DFT results

With r²SCAN-L, we obtain for tetragonal Bi$_{5}$GeS$_{4}$ (I4/m) a reflectance at 589 nm of 52.46 %, a refractive index at 589 nm of 2.784, an extinction coefficient at 589 nm of 3.018, a refractive index at 193 nm of 1.122 and an extinction coefficient at 193 nm of 1.602.
With DFT (PBEsol), we obtain for tetragonal Mg$_{5}$Y (P4/mmm) a reflectance at 589 nm of 74.54 %, a refractive index at 589 nm of 2.197, an extinction coefficient at 589 nm of 4.928, a refractive index at 193 nm of 0.319 and an extinction coefficient at 193 nm of 1.405.
With DFT (r2SCAN), we obtain for tetragonal BaAg$_{2}$As$_{2}$ (I4/mmm) (under uniaxial strain of -0.8% in the [001] direction) a reflectance at 589 nm of 39.04 %, a refractive index at 589 nm of 3.050, an extinction coefficient at 589 nm of 1.900, a refractive index at 193 nm of 1.389 and an extinction coefficient at 193 nm of 1.841.
Calculations on orthorhombic HfCuGa (Pnma) with DFT (PBEsol) yield a reflectance at 589 nm of 43.51 %, a refractive index at 589 nm of 2.942, an extinction coefficient at 589 nm of 2.300, a refractive index at 193 nm of 1.670 and an extinction coefficient at 193 nm of 2.581.